KTlTeF6 (space group P-31c, trigonal)
functional: DFT (r2SCAN)
calculated band gap E_g: 3.83 eV

CsTlAg2Cl4 (space group I222)
functional: hybrid DFT (HSE06)
calculated band gap E_g: 3.34 eV

CsKPtH2 (space group R3m, rhombohedral)
functional: hybrid DFT (HSE06)
calculated band gap E_g: 3.23 eV

HfAsSe (space group Immm)
functional: hybrid DFT (HSE06)
calculated band gap E_g: 0.00 eV

brüggenite (Ca(IO3)2·H2O)
functional: hybrid DFT (HSE06)
calculated band gap E_g: 5.11 eV

NaGe3AsP2 (space group Pmc21)
functional: DFT (r2SCAN)
calculated band gap E_g: 1.33 eV

CsYbSe2 (space group P63/mmc)
functional: hybrid DFT (HSE06)
calculated band gap E_g: 1.62 eV

NaSr2RuO6 (space group P21/c)
functional: DFT (r2SCAN)
calculated band gap E_g: 0.00 eV

Ti8PdSi2Sb4 (space group I-42m, tetragonal)
functional: DFT (r2SCAN)
calculated band gap E_g: 0.00 eV

Cs3Pb2PaS6 (space group C2/m, monoclinic)
functional: hybrid DFT (HSE06)
calculated band gap E_g: 2.64 eV

Na2SiAs2 (space group Ibam, orthorhombic)
functional: DFT (r2SCAN)
calculated band gap E_g: 0.95 eV

Rb2AuPuO6 (space group I4/mmm, tetragonal)
functional: r²SCAN+U
calculated band gap E_g: 0.86 eV